Simulation summary

| Compound | Symmetry | System | Functional | Remark | Result |
|---|---|---|---|---|---|
| gaseous Hf(OMe)4(NCMe) | - | name: (acetonitrile)tetramethoxohafnium | PBE0-D3(BJ)//ωB97X-D3(BJ) | not checked against measurements | vertical ionization energy 8.40 eV; adiabatic IP 7.72 eV; electron affinity E(optimized neutral) − E(optimized anion) 0.39 eV; negative-ion vertical detachment energy 2.25 eV |
| the aqueous cleavage of the B-O bond of [B(OH)F2-OSiH3]⁻ (a cluster model of borosilicate glass) by HF with H3O⁺ | - | 3 further explicit waters, etchant at 1 mol/L, its parts already together, dissociative path | ωB97M-V/SMD//B3LYP-D4 | this method missed its lab check; no saddle was found, so a constrained structure stands in for it | electronic energy of the second transition state relative to the separated reactants (B-F forms and H transfer) -18.5 kJ/mol |
| InGaZnO4 in the amorphous state | - | In atom (bonded to 5 O; to 6 O without the defect; 2.54 Å from the defect) at an O vacancy (charge 0; the missing O was bonded to 1 In, 1 Ga and 1 Zn; nearest metals Zn at 1.7 Å, Ga at 1.7 Å, In at 2.5 Å, Ga at 2.6 Å and In at 2.9 Å) | LAK on r²SCAN geometries | such values missed their lab check, which had only other elements; a learned potential made the glass; includes a lasting rearrangement of the glass | QCC C_Q for In-115 214 MHz |
| the transition state of the gas-phase silylation Rh(acac)(cod) + SiH4 → Rh(SiH3)(cod) + Hacac | - | singlet path, step 1 of 2; Hacac: acetylacetone (enol), acac: acetylacetonate, cod: 1,5-cyclooctadiene | ωB97X-D3(BJ) | - | r(Rh–O) of the scissile bond 2.04 Å; rhodium-oxygen bond order from Mayer analysis for the bond that the reaction breaks 0.70; r(H–Si) of the scissile bond 1.58 Å; hydrogen-silicon bond order from Mayer analysis for the bond that the reaction breaks 0.66; rhodium–silicon distance for the bond that the reaction forms 2.55 Å; Rh-Si MBO (bond formed on reaction) 0.45 |
| tetragonal strontium titanium trioxide | I4/mcm | missing Ti atom, charge -1, spin 1/2, about C1 symmetry, nucleus: Sr with 12 O at 2.50 to 2.94 Å, 2.5 Å from the atom with the most spin | PBEsol on HSE06 geometries | this charge is never the stable one; the state is in doubt; some of the distortion may be the host's own; the isotropic part lacks core polarization | isotropic ⁸⁷Sr hyperfine coupling constant 0.17 MHz; axial hyperfine constant b(⁸⁷Sr) (with A∥ = a + 2b) -0.44 MHz |
| gas-phase reaction SiBr4 + H2S → SiBr3(SH) + HBr | - | - | r²SCAN-D4//PBE0-D3(BJ) | not checked against measurements; the barrier from the reactants' complex may be much higher | enthalpy of activation, ΔH‡, at T = 298 K for a single step, with separated reactants as the zero of enthalpy 126.8 kJ mol⁻¹ |
| bare α-Al2O3(0001) | - | surface O atom (bonded to 5 Al; 2.1 Å below the adsorbate-free surface's top heavy atom; one of 3 alike) beside reacted SiCl4 (split into Cl3Si (on Al and O) and Cl (on Al)), coverage 0.73 per nm² | HSE06 ΔSCF on r²SCAN+rVV10 geometries | its lab check passed, but had no case like this; other products may be lower | O 1s XPS binding energy referred to the vacuum level of the surface before adsorption and calibrated to a single measured peak 535.84 eV; O 1s BE shift from the substrate signal 0.60 eV |
| cyclo[CCCHCHCHCH]* on Mo(111) | - | - | rev-vdW-DF2 | this method missed its lab check | E_form using CH4 gas and H2 gas as references 5.00 eV |
| monolayer H-MoTe2 on a polar monolayer of α-In2Se3-type Ga2S3 | - | 1×1 on 1×1 cells, the polar layer strained to fit, the polar layer's dipole towards H-MoTe2, which lies on its fourfold side | HSE06 on r²SCAN+rVV10 geometries | not checked against measurements | valence band offset (H-MoTe2's edge minus the polar layer's) 0.510 eV; valence band edge of H-MoTe2 relative to the vacuum below the polar layer -6.884 eV; conduction band edge of H-MoTe2 relative to the vacuum below the polar layer -5.357 eV |
| bare C54 TiSi2(001) surface | - | reaction HfCp2Cl2 → Hf(C5H5)2Cl* + Cl* (HfCp2Cl2 = dichlorobis(cyclopentadienyl)hafnium), supercell area 1.57 nm², p_gas = 10 Pa | transition-state theory on rev-vdW-DF2//r²SCAN+rVV10 | this method missed its lab check on sticking probabilities; the adsorbed molecule has a nearly broken bond; the slab has a lower form; with estimated vibrations | lg(k/s⁻¹) for the reaction starting from the adsorbed state, 250 °C 7.3 |
| non-crystalline In–Ga–Zn oxide with [In]:[Ga]:[Zn] = 1:2:1 | - | Ga atom (bonded to 5 O; 3.43 Å from the defect) at interstitial H (charge -1; as H on metal; nearest metals Ga at 1.6 Å, Zn at 2.1 Å, Ga at 2.7 Å, Ga at 3.1 Å and Ga at 3.2 Å) | LAK on r²SCAN geometries | such values missed their lab check; a learned potential made the glass; usually not the lowest form at this charge; includes a lasting rearrangement of the glass | ⁷¹Ga quadrupole coupling constant (C_Q) -20.2 MHz |
| a-HfO2 with an OH site density of 6.7 sites/nm² | - | reaction O-[C4H12NSi]* + Hf(MeCp)2Me(OMe) → O-Hf(MeCp)2(OMe)* + [C4H12NSi]Me (Hf(MeCp)2Me(OMe) = methoxo(methyl)bis(methylcyclopentadienyl)hafnium) at a full inhibitor layer of bis(dimethylamino)dimethylsilane (bound by SiMe2(NMe2)2 + H* → SiC4H12N* + C2H7N; 1.7 per nm²), less one molecule per cell,, 1.19 nm² supercell | rev-vdW-DF2//r²SCAN+rVV10 | not checked against measurements; one patch of a glass that a learned potential made; other bonds change too | energy of the adsorbed products relative to the separated reactants -1.16 eV; ΔE_rxn (separated reactants → separated products) -0.23 eV |
| clean TiN(100) slab | - | surface Ti atom (bonded to 5 N, and to Cl of the adsorbate; 0.1 Å above the adsorbate-free surface's top heavy atom) beside reacted HCl (split into Cl (on Ti) and H (on Ti)), coverage = 0.86/nm2 | RPBE ΔSCF on r²SCAN+rVV10 geometries | its lab check passed, but had no case like this; other products may be lower | Ti 2p3/2 BE shift from the substrate signal 0.49 eV |
| 4H-carborundum | - | F dopant on a C site neighboring a P dopant on a Si site, 4H polytype, charge +1, spin 1/2, on the hexagonal site of Si and the quasi-cubic site of C, about C1 symmetry, nucleus: Si with 4 C at 1.88 to 1.90 Å, 2.96 Å from the atom with the most spin | HSE06 | the isotropic part lacks core polarization | ²⁹Si A-tensor principal component of least magnitude -22.2 MHz; intermediate-magnitude principal value of the ²⁹Si hyperfine tensor -23.4 MHz; ²⁹Si A-tensor eigenvalue of greatest magnitude -28.8 MHz |
| the reaction RuCl2(CO)3* + AlCl3* → RuCl(CO)3* + AlCl4* on Al-terminated RuAl(100) | - | - | optB88-vdW//rev-vdW-DF2 | this method puts whole depositions too far uphill | Δ_rE for separately adsorbed species -0.67 eV |
| aluminium nitride | - | In dopant on an Al site neighboring a missing Al atom, in the lowest-lying minimum on its diffusion path | HSE06 | a rival form or path lies close; not checked against measurements | lowest principal value of the defect elastic dipole, q = -3, Fermi energy at the valence-band maximum (expansion positive) -5.2 eV; second-largest principal value of the elastic dipole tensor P_ij at q = -3 with the Fermi level at the valence band edge (positive sign for expansion) 34.2 eV; highest elastic dipole principal value for the defect with charge -3, Fermi level at the top of the valence band (expansion positive) 34.2 eV |
| SiO2-on-silicon system with (110) substrate orientation | - | Si atom (bonded to 1 H at 1.46 Å and 3 O at 1.60 to 1.63 Å; 4.3 Å into the amorphous SiO2 from the interface) in a stack | r²SCAN ΔSCF on HSE06 geometries | atoms' shifts narrowly missed their lab check; one small model of the interface; the frozen core made Si's shifts 12% too large in test molecules; includes this model's interface dipole | Si 2p binding energy shift relative to the average inside the Si layer 3.22 eV |
| substrate-free ZrO2 film with a thickness of 8 cation layers, cut parallel to the (011) plane of the polar Pca21 crystal | - | c as the polar axis, uptake of 3 H2O per surface in a 38 Å² cell | one-shot HSE06 on r²SCAN+rVV10 orbitals and geometries | the same calculation in r2SCAN+rVV10 missed its lab check; includes the effect of the field from its faces' net charge; rough, as the bare film leaves this phase | ΔE per adsorbed H2O with respect to the clean film (negative when adsorption is favored) -0.877 eV |
| reaction In(NCO)2⁺(g) → In(NCO)(g) + NCO⁺(g) | - | - | ωB97M-V//ωB97X-D3(BJ) | not checked against measurements | energy of dissociation at 0 K 5.28 eV |
| missing oxygen atom in amorphous In-Ga oxide with an In-to-Ga atomic ratio of 1:2 | - | simulation cell of 180 atoms, sample ID 2 | HSE06 + transition-state theory with r²SCAN prefactors | a learned potential made the glass; not checked against measurements; corrected for the glass's own relaxation | activation energy of diffusion for the defect in the +2 charge state, 100–400 °C 1.52 eV; log10 of the Arrhenius prefactor of the diffusivity in cm²/s for charge +2 between 100 and 400 °C -1.4 |
| non-crystalline In–Ga–Zn oxide with [In]:[Ga]:[Zn] = 3:1:2 | - | 12 O atoms (those within 4 Å of the defect) at interstitial H (charge -1; as H on metal; nearest metals Ga at 1.6 Å, In at 2.2 Å, Zn at 3.2 Å, Zn at 3.3 Å and Zn at 3.3 Å) | r2SCAN | not checked against measurements; a learned potential made the glass; usually not the lowest form at this charge; without the cell's charged background, about 0.2 eV higher per unit of positive charge | average defect-induced change in the initial-state O 1s binding energy of the same atoms 0.00 eV |
| polar orthorhombic (Pca21) ZrO2 with Sc on 12.5% of the cation sites and Nb on 12.5% of the cation sites | - | stress-free, one quasi-random Zr24Sc4Nb4O64 cell | r2SCAN | not checked against measurements | VRH bulk modulus 183 GPa; G_VRH 101 GPa |
| *HCOOH → *HCOO + *H on Rh(111) predosed with chlorine to 6.0 atoms nm⁻² | - | surface cell area 1.01 nm² | harmonic transition-state theory on rev-vdW-DF2 | this method missed its lab check on clean surfaces' barriers | log₁₀ of the forward rate constant k_f (s⁻¹) at 200 °C 8.8; log₁₀ of the forward rate constant k_f (s⁻¹) at 300 °C 9.6; log₁₀ of the forward rate constant k_f (s⁻¹) at 400 °C 10.1; lg(k_rev/s⁻¹) at 300 °C, site-normalised, unit coverages 7.8 |
| bare Cu(111) | - | reaction Co(CO)3(NO) → Co(CO)2(NO)* + CO*, 0.88 nm² cell, gas at 10 Pa | transition-state theory on optB88-vdW//r²SCAN+rVV10 | r2SCAN+rVV10 missed its lab check on sticking probabilities; the product can fall back, so it assumes a further step that takes 1 s | log10 of the site-normalized net reaction rate in s⁻¹ at 150 °C, with competing channels neglected 0.6; log10 of the site-normalized net reaction rate in s⁻¹ at 250 °C, with competing channels neglected -2.0; log10 of the site-normalized net reaction rate in s⁻¹ at 350 °C, with competing channels neglected -3.7; log10 of the site-normalized net reaction rate in s⁻¹ at 450 °C, with competing channels neglected -4.9 |
| an isolated pair of neutral Si and Sn atoms | - | lowest electronic state found, the interaction energy over the bare nuclei's repulsion | scalar-relativistic r²SCAN | not checked against measurements; the basis may hold a barely bound electron too tightly | Coulomb screening function at an internuclear distance of 0.45 Å 0.0791 |
| fluorine-passivated Si(100)-2×1 surface with a single F on every dimer atom | - | N atom (in N2, which has no bond to the surface; bonded to N; one of 2 alike) of reacted N2O (split into N2 (with no bond to the surface) and O (on Si)), coverage = 0.85/nm2 | r²SCAN ΔSCF on r²SCAN+rVV10 geometries | not checked against measurements; other products may be lower; less sure, as electrons probably drifted into a level that the hole pulls down | N 1s XPS chemical shift referenced to the N-bonded N atom of gas-phase N2O -0.14 eV; screening contribution to the N 1s binding energy shift vs. N bonded to N in gaseous N2O -0.84 eV |
| polar o-HfO2 co-doped on the cation sublattice with Sc (6.25%) and Ta (6.25%) | - | fully relaxed Hf28Sc2Ta2O64 supercell, one special quasi-random structure | LDA | not checked against measurements | VRH bulk modulus 235 GPa; G_VRH 119 GPa |
| Mo(CO)6 on an unpassivated Ge(100) wafer surface, p(2×2) with buckled dimers | - | undissociated, 0.78 molecules/nm² | rev-vdW-DF2//r²SCAN+rVV10 | the same calculation in r2SCAN+rVV10 missed its lab check; at best metastable, as a reacted form is lower in r2SCAN+rVV10 | adsorption energy, negative when adsorption is favourable -0.39 eV |
| the gas-phase ion-pair formation e⁻ + PCl2(NCO) → PCl2⁺ + NCO⁻ + e⁻ | - | - | B2GP-PLYP-D3(BJ)//ωB97X-D3(BJ) | not checked against measurements | thermodynamic threshold (T = 0 K) 8.64 eV |
| gaseous Fe(acac)2 | - | name: bis(acetylacetonato)iron | ωB97M-V//ωB97X-D3(BJ) | - | energy of the relaxed cation relative to the cation at the neutral geometry -0.43 eV |
| Co(0001) with W in a quarter of its top layer | - | - | r²SCAN+rVV10 | the added element's arrangement is assumed | work function 5.23 eV |
| Ta(HBr)NBr2(ads) on nitrogen-terminated ε-TaN(10-11) | - | - | rev-vdW-DF2 | some starts fell apart, so it may be short-lived | net adsorbate charge (Bader partitioning of the electron density) -0.76 e; Δφ on adsorption at 1.12 nm² per adsorbate -0.88 eV; wavenumber of the stiffest harmonic adsorbate mode 2151 1/cm |